Calculated properties

S on As's site with added H near the interface of Al2O3 on As-terminated In0.5Ga0.5As(001), 4.0 Å below the upper Al$_2$O$_3$/As-terminated In$_{0.5}$Ga$_{0.5}$As(001) interface (interface 1), in the In$_{0.5}$Ga$_{0.5}$As by HSE06 (remark: one site in one model; not checked against measurements) → binding energy of H (positive for bound) referenced to the H interstitial 9.1 Å deep in In$_{0.5}$Ga$_{0.5}$As, E$_F$ at midgap of In$_{0.5}$Ga$_{0.5}$As 0.31 eV, energy gained by moving H from an interstitial site 9.1 Å into In$_{0.5}$Ga$_{0.5}$As to the bound site, E$_F$ at the conduction-band edge of In$_{0.5}$Ga$_{0.5}$As 0.83 eV